First-principles data

1. monoclinic MgIn2 in C2/c: r²SCAN (remark: doubtful) average volume per atom 24.0 Å³/atom